When Y on Hf's site next to interstitial H in monoclinic HfO2 (P21/c) (net spin 0 μB at charge 0 and 1 μB at charge -1) is calculated with DFT-r2SCAN (remark: one charge is never the lowest (negative U); one charge would lose its carrier to a band; such energies were too low in their lab check), the vertical photoionization energy for electron emission from charge state -1 is 0.69 eV.
We ran HISS on the O–H complex (O_C–H_i) in 4H-silicon carbide (cubic-like C lattice site (k), N↑ − N↓ = 1 at charge 0 and 0 at charge -1 (moments in μB), local-minimum but not lowest-energy structure at charge 0) (remark: such values missed their lab check) and found that its vertical photoionization energy for electron emission from charge state -1 is 2.02 eV and its Eem for hole capture at q = -1 (vertical, if radiative) is 1.66 eV.
When F on O's site in wurtzite BeO (P63mc) (net spin 1 μB at charge -2 and 0 μB at charge -3, in a metastable form at charge -3) is calculated with HISS (remark: one charge is never the lowest (negative U); such values missed their lab check), the vertical photoionization energy for electron emission from charge state -3 is 2.96 eV and the Eem for hole capture at q = -3 (vertical, if radiative) is 7.89 eV.
When the Hf–Na complex (Hf_Si–Na_i) in alpha-quartz silica (overall spin moment 0 μB when the defect charge is +1, 1 μB when it is 0) is calculated with DD-r²SCAN (remark: one charge is never the lowest (negative U); such values missed their lab check), the vertical photoionization energy for electron emission from charge state 0 is 3.74 eV and the Eem for hole capture at q = 0 (vertical, if radiative) is 6.84 eV.
We ran DFT-r2SCAN on a Ti atom occupying a Zr lattice site in monoclinic zirconium dioxide (overall spin moment 1 μB when the defect charge is -1, 2 μB when it is -2) (remark: one charge would lose its carrier to a band; such energies were too low in their lab check) and found that its vertical photoionization energy for electron emission from charge state -2 is 0.49 eV.
We ran DFT-HSE06 on the Ga–vacancy complex (Ga_In–V_In) in bixbyite indium(III) oxide (Ia-3, no. 206) (at In sites with 6 O neighbors (average 2.19 Å) and 6 O neighbors (average 2.19 Å), spin moment 1 μB in the 0 charge state and 0 μB in the -1 charge state) (remark: a lower electronic state was found; such energies were too low in their lab check) and found that its vertical photoionization energy for electron emission from charge state -1 is 1.80 eV.
When a Si interstitial in diamond cubic silicon (overall spin moment 0 μB when the defect charge is 0, 1 μB when it is -1) is calculated with DD-r²SCAN (remark: such values missed their lab check), the vertical photoionization energy for electron emission from charge state -1 is 0.17 eV, the Eem for hole capture at q = -1 (vertical, if radiative) is 0.98 eV and the vertical photoionization energy for hole emission from charge state 0 is 1.10 eV.
When the Al–H complex (Al_Zr–H_i) in ordered Hf0.5Zr0.5O2 (Pc, no. 7) (overall spin moment 1 μB when the defect charge is +1, 0 μB when it is 0) is calculated with DFT-r2SCAN (remark: the same atoms are lower as another defect; one charge would lose its carrier to a band; the host also self-traps holes; such energies were too low in their lab check), the vertical photoionization energy for hole emission from charge state +1 is 1.27 eV.
We ran DFT-r2SCAN on a Zn atom occupying an Y lattice site in C-type yttria (Y site with O coordination number 6 and average bond distance 2.28 Å, supercell moment 1 μB for charge -2, 0 μB for charge -3) (remark: it has rearranged away from the named sites; one charge is never the lowest (negative U); such energies were too low in their lab check) and found that its vertical photoionization energy for electron emission from charge state -3 is 1.69 eV.
We ran DFT-r2SCAN on the W–vacancy complex (W_In–V_Ga) in IGZO (P2/m, no. 10) (with an ordered cation distribution, In sublattice site surrounded by 6 O at 2.19 Å on average, net spin moment 0 μB when the charge is 0 and 1 μB when it is -1, in a metastable geometry when it is 0) (remark: the same atoms are lower as another defect; one charge would lose its carrier to a band; such energies were too low in their lab check) and found that its vertical photoionization energy for electron emission from charge state -1 is 0.69 eV and its Eem for hole capture at q = -1 (vertical, if radiative) is 1.10 eV.
We ran DD-r²SCAN on the Si–vacancy complex (Si_Al–V_N) in wurtzite aluminum nitride (spin magnetic moments of 1 and 0 μB in charge states -1 and -2, respectively, metastable in charge state -2) (remark: one charge is never the lowest (negative U); a lower electronic state was found; such values missed their lab check) and found that its vertical photoionization energy for electron emission from charge state -2 is 1.40 eV and its Eem for hole capture at q = -2 (vertical, if radiative) is 5.25 eV.
When an As atom occupying an Al lattice site in α-aluminum oxide (spin magnetic moments of 1 and 0 μB in charge states -3 and -4, respectively, metastable in charge state -4) is calculated with DD-r²SCAN (remark: one charge is never the lowest (negative U); an unsure charge correction; such values missed their lab check), the vertical photoionization energy for electron emission from charge state -4 is 3.52 eV and the Eem for hole capture at q = -4 (vertical, if radiative) is 6.63 eV.